Computed values

- HfNbCN (P-6m2, hexagonal): GGA-PBEsol lattice parameter a 3.715 Å, cell length c 4.428 Å, ρ<sub>calc</sub> 9.331 g/cc, mean nearest-neighbor separation 2.145 Å, shortest interatomic distance 2.145 Å
- TlSe-type InTlTe2 (I4/mcm), (101) surface, 5.4 Å film: GGA-PBEsol (remark: doubtful: the cells may differ in a second way, such as a distortion that only some of them made, so their differences needn't come from the stated change) mean nearest-neighbor separation 2.919 Å, slab thickness d between the centres of the outermost atoms 4.139 Å, shortest interatomic distance 2.778 Å
- Sn<sub>2</sub>GeSi<sub>5</sub> (R3m, rhombohedral), neutral Sn antisite on the Ge site, supercell size: 32 atoms, reference: pure elements: GGA-PBEsol E<sub>f</sub> 0.23 eV
- HfZrNbN<sub>3</sub> (Imm2, orthorhombic), Ta incorporated on the Nb sublattice, 11.1% Ta doping: r²SCAN average DOS within approximately ±0.4 eV of the Fermi level 0.312 states/eV per atom
- Hf<sub>2</sub>NbTi<sub>2</sub>C<sub>5</sub> (Imm2, orthorhombic): MACE-MPA-0 (machine-learned potential) atomic volume 11.4 Å³ per atom
- (1 1 0) Ti<sub>2</sub>Ag surface (I4/mmm, tetragonal), 12.1 Å slab: GGA-PBE average DOS within approximately ±0.2 eV of the Fermi level 1.331 states/eV per atom
- (1 0 0) WMoSi<sub>4</sub> surface (C2/m, monoclinic), 12.1 Å slab: GGA-PBEsol E<sub>vac</sub> − E<sub>F</sub> 4.61 eV
- MgCdSn<sub>2</sub>O<sub>6</sub> (R3, rhombohedral), neutral Cu interstitial, supercell size: 40 atoms, reference: pure elements: GGA-PBEsol (remark: doubtful: it includes the strain energy of another functional's geometry) E<sub>f</sub> 3.19 eV
- In<sub>4</sub>N<sub>3</sub>As (Cm, monoclinic): GGA-PBEsol average DOS within approximately ±0.4 eV of the Fermi level 0.100 states/eV per atom
- Pt3Bi2S2 (I213), neutral Bi vacancy, 28-atom cell: GGA-PBE average DOS within approximately ±0.4 eV of the Fermi level 0.280 states/eV per atom
- WMoTeSSe<sub>2</sub> (Pm, monoclinic): PET-OMAD-S+D3(BJ) (machine-learned potential) atomic volume 19.2 Å³ per atom
- (10-10) MgYAg surface (P-62m, hexagonal), 19.6 Å slab: optB88-vdW E<sub>vac</sub> − E<sub>F</sub> 2.72 eV
- strontium fluoride (SrF<sub>2</sub>) (I4/mmm, tetragonal), La incorporated on the Sr sublattice, (001)-oriented, in-plane biaxial strain of -2.25%, 1 of 8 sites doped: r²SCAN (remark: doubtful: it includes the strain energy of another functional's geometry) ΔE<sub>sub</sub> 1.97 eV
- (0 1 0) NbW surface (Cmme, orthorhombic), 9.2 Å slab: GGA-PBE mean nearest-neighbor separation 2.742 Å, slab thickness d between the centres of the outermost atoms 6.882 Å, shortest interatomic distance 2.701 Å
- SnGeSb<sub>4</sub>Se<sub>8</sub> (Cm, monoclinic), 2D form, 1 monolayer: PBE+D3(BJ) (remark: doubtful) ionisation energy 4.80 eV
- BiSbSeTe2 (R3m), sheet, 1 layer: r2SCAN+rVV10 (remark: doubtful) ionisation energy 5.85 eV